Simulation summary

With LAK with a full core hole on r2SCAN geometries, we obtain for an O atom (of a hydroxyl; neighbours Ga at 1.88 Å (which has 4 O), Ga at 1.96 Å (5 O); H at 0.982 Å; 0.98 Å from the defect) at interstitial H (charge +1; as a hydroxyl; nearest metals Ga at 2.5 Å, Ga at 2.5 Å, Ga at 2.7 Å, Ga at 2.9 Å and Ga at 3.1 Å) in amorphous Ga2O3 (1 eV broadening, energy scale calibrated to ZnO's measured peak) (remark: not checked against measurements; a learned potential made the glass) an O K-edge absorption cross section at the 1st of 4 peaks of 0.99 Mb, a peak absorption cross section at the oxygen K edge (2nd peak out of 4) of 1.24 Mb, an absolute height of the 3rd of 4 oxygen K-edge absorption peaks of 0.53 Mb and an O K-edge XAS peak cross-section (peak 4 of 4) of 0.56 Mb.

With HSE06-D3(BJ)//r2SCAN+rVV10, we obtain for the reaction O-H* + SiMe3(OEt) → O-SiMe3* + EtOH (first ligand exchange) on α-phase Al2O3(0001) surface after hydroxylation, with an areal density of bridging OH of 15.3 nm⁻² (1.37 nm² cell) (remark: r2SCAN+rVV10 missed its lab check on barriers; the path ends above the lowest product, and the step's own rise may be far lower) an overall kinetic barrier for reaction and desorption (largest cumulative climb between any state and a later one) of 2.37 eV.

With HSE06, we obtain for rhodium in an interstitial position (Rh_i) in monoclinic HfO2 (space group P21/c) (in its lowest form at each charge) (remark: not checked against measurements) a relaxation volume for q = -1, EF at the VBM of 8.8 Å^3, a trace of the relaxation volume tensor for q = -1, EF at the CBM of 8.7 Å^3, a dΔE_f/dε for (001) in-plane biaxial strain (positive in tension), q = -1, εF = 0 at the VBM of -228 meV/% and a strain sensitivity of the charged-state formation energy at the VBM, q = -1, uniaxial tensile stress along [100], signed per unit tensile strain of -72 meV/%.

Calculations on Ge-N scission by HCl at an oxidized Ge nitride surface (aqueous, cluster model GeF3-NH2) (3 further explicit waters, etchant at 1 mol/L, its parts already together, associative path) with PBE0-D3(BJ)/SMD//B3LYP-D4 (remark: this method missed its lab check; in ωB97M-V/SMD it lies below a neighboring minimum, so is no barrier from that side) yield a G_rel of the 2nd TS (H transfer, 25 °C, reference: reactants at infinite separation) of -27.4 kJ mol⁻¹.

With r2SCAN, we obtain for a Ga atom (bonded to 5 O; to 4 O without the defect; 3.71 Å from the defect) at an O vacancy holding two H (charge +2; as one H on metal and a hydroxyl; the missing O was bonded to 2 Ga and 1 Zn; nearest metals Ga at 1.8 Å, Ga at 1.9 Å, Zn at 2.6 Å, Ga at 2.9 Å and Ga at 3.7 Å) in a-In–Ga–Zn–O with cation ratio In:Ga:Zn = 1:4:1 (remark: such values missed their lab check; a learned potential made the glass) a C_Q(⁷¹Ga) of 17.5 MHz and a quadrupolar asymmetry of 0.51.

With r2SCAN, we obtain for 4H-SiC (P63mc) with Zn on 2.78% of the C sites (1.3×10²¹ cm⁻³) (periodic array of neutral dopants, site beside 4 Si (hexagonal), at the undoped r2SCAN lattice, a competing form, moved to the site beside 4 Si (quasi-cubic), site symmetry 3m) (remark: not checked against measurements) a total energy relative to the favored structure with 3m site symmetry of 0.04 eV, an average first-shell distance around zinc of 2.142 Å, a minimum nearest-neighbour distance of Zn of 2.115 Å, a length of the longest bond between zinc and its nearest neighbours of 2.151 Å, a Zn displacement from the substitutional site of 0.07 Å and a magnetic moment per impurity atom of 0.20 μB.

Calculations on O_i defect in amorphous In-Zn oxide, cation ratio In:Zn = 5:1 (at a site where it rests at charge 0 as a peroxide ion, with O bonded to In at 2.31 Å, In at 2.36 Å, In at 2.42 Å, and O bonded to Zn at 2.06 Å, In at 2.20 Å, In at 2.39 Å, Fermi level at the conduction band minimum, against ½O2) with DD-PBE0 (remark: a learned potential made the glass; not checked against measurements, and a related check on crystals missed; a single hole may be bound too weakly; one site in one model; a lower form of another sort isn't counted) yield an E_form, charge state -1 of 0.43 eV.

With PBEsol, we obtain for a 6-atom Sb cluster on bare Ge(100), with buckled dimers (p(2×2)) (unreacted with the surface) (remark: the same calculation in r2SCAN+rVV10 missed its lab check; may include a change of the surface itself) a total energy difference, heaped or upright configuration minus flat-lying configuration of 0.33 eV.

With r2SCAN+rVV10, we obtain for OH on α-cristobalite SiO2(101) with 4.9 OCH3/nm² (coverage 0.61 per nm², intact) (remark: at best metastable, as a reacted form is lower in r2SCAN+rVV10) a deformation energy of the substrate of 1.54 eV, a deformation energy of the adsorbate of 0.00 eV, an E_int between the deformed adsorbate and surface of -1.85 eV, a dispersion component of the adsorption energy from the nonlocal correlation functional of -0.13 eV, a change in zero-point vibrational energy on adsorption of 0.15 eV and a maximum harmonic frequency of the adsorbate of 3764 1/cm.

Calculations on the reaction cyclo[C(CH2CH3)(SiCl2)CHCHCHCH]* → (EtCp)* + SiCl2* on Co/Si-terminated CoSi2(110) with RPBE//rev-vdW-DF2 (remark: not checked against measurements) yield a reaction energy for separately adsorbed reactants and products of -0.23 eV.

With rev-vdW-DF2, we obtain for the reaction MoH2(EtCp)2* → MoH(EtCp)2* + H* on Mo(110) precovered with 9.1 NH per nm² (1.75 nm² cell) (remark: this method missed its lab check on clean surfaces' barriers; the layer has a lower arrangement that the search missed; the barrier may be far too high, as the path may not begin at the reactant's lowest pose) an apparent activation energy relative to the gas-phase reactant of -2.07 eV and a change in apparent activation energy relative to the clean surface, both measured from the gas phase of 2.55 eV.

With r2SCAN+rVV10, we obtain for a gain peak (mostly the bend of OH bonded to Mo) in the infrared difference spectrum (after less before, reacting groups only, field normal to the surface, 20 cm-1 line width) of the step O-MoO2Cl* + H2O → O-MoO2(OH)* + HCl (earlier: MoO2Cl2 binds at O-H and loses Cl as HCl) on OH-terminated amorphous InGaZnO4 (6.9 OH nm⁻²) (1.2 nm² cell) (remark: not checked against measurements; one small patch, and a learned potential made the glass; the product may have lower forms) an increase in IIR per cell, reported as one line of the same peak amplitude of 13 km/mol.